Calculated properties

Compound & Symmetry & Method & Result \\
\hline
ScTa4Mn5 & P4/mmm & r²SCAN & formation energy from the elements -0.1 eV atom⁻¹ \\
Cr$_{2}$YCsO$_{8}$ & #164 & r2SCAN shifted to the HSE06 gap & photon energy hν at the 1 per micron onset of direct absorption 4.16 eV; calculated excess of the optical onset over the energy gap 0.16 eV; photon energy hν at the 10 per micron onset of direct absorption 4.24 eV; linear absorption coefficient (direct transitions, 589 nm) 0.00 per μm; theoretical maximum power conversion efficiency of a 0.5 μm thick solar cell from direct absorption 0.0 % \\